- Mo(N(CH3)2)4 adsorbed on Mo(110) precovered with 14.3 Si per nm², surface cell area 1.75 nm²: RPBE//rev-vdW-DF2 (remark: the same calculation in rev-vdW-DF2 missed its lab check on clean surfaces; includes a transfer of charge that depends on the cell, and is probably overstated; an adsorbed state may be short-lived; it binds differently on the clean surface) coverage-induced change in adsorption energy from the clean surface (positive if weaker) 0.31 eV
- NH2 adsorbed on Ru(0001) precovered with 1.3 chd per nm², 1.59 nm² cell, chd: 1,3-cyclohexadiene: rev-vdW-DF2 (remark: this method missed its lab check on clean surfaces; the search may have missed a lower arrangement of the layer; the clean surface's cell may differ in width) coverage-induced change in adsorption energy from the clean surface (positive if weaker) 0.13 eV
- H2 adsorbed on Rh(111) precovered with 2.5 (EtCp) per nm², 1.57 nm² cell: RPBE//rev-vdW-DF2 (remark: the same calculation in rev-vdW-DF2 missed its lab check on clean surfaces; an adsorbed state may be short-lived; it may split as it lands; the clean surface's cell may differ in width; it binds differently on the clean surface) coverage-induced change in adsorption energy from the clean surface (positive if weaker) 0.33 eV